Simulation summary

The (10-10) surface of LaCoZn in P-62m (6.1 Å film) was studied in DFT (r2SCAN), where its work function equals 2.64 eV.
A (010)-oriented surface of Y3Cu4Zn2 intermetallic in C2/m (8.5-Å-thick slab) was studied in HSEsol, where its work function equals 3.49 eV.
A (100)-oriented surface of Au6AgIn3 intermetallic in P2_1/m (8.2-Å-thick slab) was studied in hybrid DFT (HSE06), where its work function equals 4.25 eV.
Within vdW-DF2, a (11-20)-oriented surface of FeCo3Pd2 intermetallic in P3m1 (7.8-Å-thick slab) is found to have a work function of 4.99 eV.
Within DFT (PBEsol), Y5P4S (100) in I4/m (8.8-Å-thick slab) is found to have a work function of 3.53 eV.
The (010) surface of VAu in P21/m (5.5 Å film) was studied in hybrid DFT (HSE06), where its work function equals 4.14 eV.
Within DFT (PBEsol), Y2NO (10-10) in R-3m (9.8-Å-thick slab) is found to have a work function of 3.52 eV.
A (10-10)-oriented film of yttrium palladium aluminum silicide Y3PdAl3Si2 (~12 Å thick, indexed on the ordered crystal's axes, outermost Y replaced by Lu) was studied in HISS, where its work function equals 3.17 eV.
NbSiSb (100) in P4/nmm (9.1-Å-thick slab) was studied in r2SCAN+SOC, where its work function equals 4.38 eV.
Within r2SCAN+rVV10, a (111)-oriented surface of nickel zinc carbide Ni6Zn2C in Fm-3m (12.5-Å-thick slab) is found to have a work function of 5.31 eV.
A (110)-oriented surface of SnAu intermetallic in Pm-3m (12.3-Å-thick slab) was studied in hybrid DFT (HSE06), where its work function equals 4.33 eV.
A (100)-oriented surface of nickel silicide Ni3Si in I4/mmm (3.5-Å-thick slab) was studied in DFT (PBEsol), where its work function equals 4.82 eV.